[r²SCAN on HSE06 geometries] α-GaN, phosphorus incorporated on the nitrogen sublattice neighboring phosphorus incorporated on the nitrogen sublattice, charge +1, spin 1/2, about Cs symmetry, nucleus: Ga with 3 N at 1.92 to 1.93 Å and 1 P at 2.23 Å, 2.23 Å from the atom with the most spin, mean of 2 alike (remark: this charge is never the stable one; the isotropic part lacks core polarization; in a test radical the isotropic part was over 25% off the all-electron value): gallium-69 contact hyperfine constant = -29.6 MHz, anisotropic part (A∥ − a_iso)/2 of the ⁶⁹Ga hyperfine interaction = -1.59 MHz